Computed values

At the r2SCAN+rVV10 level, P21/c-phase HfO2 doped with strontium (3.12% of cations), with oxygen vacancies on 1.56% of oxygen sites for charge compensation and on another 3.12% without compensation (zero stress, one Hf31SrO61 special quasirandom structure (SQS)) (remark: not checked against measurements) shows a Hill bulk modulus of 171 GPa and a Hill shear modulus of 96 GPa.

According to DFT-PBEsol, Si,Ti-codoped polar orthorhombic ZrO2 (Pca2₁) with 3.12% Si and 3.12% Ti on the cation sites (zero stress, one Zr30SiTiO64 special quasirandom structure (SQS)) (remark: not checked against measurements; the polar phase is strongly distorted) has a Hill bulk modulus of 195 GPa and a Hill shear modulus of 79 GPa.

According to DFT (LDA), polar orthorhombic (Pca21) Hf0.5Zr0.5O2 with La on 12.5% of the cation sites and F on 6.25% of the anion sites (stress-free, one quasi-random Hf14Zr14La4O60F4 cell) (remark: not checked against measurements) has a Hill bulk modulus of 213 GPa and a Hill shear modulus of 94 GPa.

According to r2SCAN+rVV10, tetragonal (P42/nmc) Hf0.5Zr0.5O2 doped with Ca on 3.12% of the cation sites, with compensating vacancies on 1.56% and uncompensated vacancies on 1.56% of the O sites (zero stress, one Zr16Hf15CaO62 special quasirandom structure (SQS)) (remark: not checked against measurements) has a Hill bulk modulus of 187 GPa and a Hill shear modulus of 65 GPa.

At the DFT (LDA) level, Hf0.75Zr0.25O2:Si (Pca2₁, Si on 3.12% of cation sites) (zero stress, one Hf23Zr8SiO64 special quasirandom structure (SQS)) (remark: not checked against measurements) shows a Hill bulk modulus of 221 GPa and a Hill shear modulus of 109 GPa.

According to DFT-PBEsol, Hf0.25Zr0.75O2 (polar orthorhombic Pca2₁) doped with Y on 6.25% of the cation sublattice and charge-balanced by vacancies on 1.56% of O sites (zero stress, one Zr23Hf7Y2O63 special quasirandom structure (SQS)) (remark: not checked against measurements) has a Hill bulk modulus of 205 GPa and a Hill shear modulus of 97 GPa.